First-principles data

With rev-vdW-DF2, we obtain for the band of the Si-O stretch of O bonded to Ru and Si (mixed with the bend of CH bonded to two C and Ru; C-C stretch of CH bonded to two C and Ru; 2 modes per cell) at the reacting site before the step O-Ru(C5H5)* + H2O → O-Ru(OH)* + CpH (earlier: RuCp2 binds at O-H and loses Cp as CpH) on hydroxylated (101) face of α-cristobalite SiO2 with 4.9 OH nm⁻² present as single silanols (computational cell 1.6 nm² in area) (remark: such values missed their lab check in r2SCAN+rVV10) an intensity-weighted mean harmonic frequency of 981 cm-1.